First-principles data

As1 Be1 Na1 (P63/mmc), (11-20)-oriented surface, 7.6 Å thick / LAK / IP 4.78 eV
ordered Sb2Se1.25S0.25Te1.5 (P1), freestanding sheet, number of layers: 1 / PBE+D3(BJ) (remark: doubtful) / IP 5.49 eV
Cl6 Pb1 Ti1 (R3), freestanding sheet, 2L / rev-vdW-DF2 (remark: doubtful: the cells may differ in a second way, such as a distortion that only some of them made, so their differences needn't come from the stated change) / IP 7.86 eV
In2Al3P4As (R3m), (11-20) surface, 6.0 Å film / DFT-LDA / IP 5.47 eV
LiVF4 (I41/a), (110) surface, 6.9 Å film / GGA-PBEsol / IP 4.68 eV
MgSnCS (R3m), (11-20) surface, 5.7 Å film / PBE+D3 / IP 3.50 eV
ordered Mg0.5Cd0.5Se (P63mc), (10-10)-oriented surface, 7.5 Å thick / HSE06@PBE / IP 6.41 eV
alumotantite (AlTaO4), (010)-oriented surface, 11.3 Å thick / GGA-PBE / IP 7.01 eV
S3 Sn1 Sr1 (Pnma), (010)-oriented surface, 3.9 Å thick / GGA-PBEsol / IP 6.52 eV
Al1 As2 Ga2 Sb1 (Imm2), (100)-oriented surface, 8.3 Å thick / GGA-PBE / IP 4.64 eV
ordered Sb2Se1.5Te1.5 (Cm), freestanding sheet, number of layers: 1 / r2SCAN+rVV10 (remark: doubtful) / IP 5.60 eV
Mg1 O6 Sn5 (Pmm2), freestanding sheet, 2L / PBEsol+D3 (remark: doubtful) / IP 4.51 eV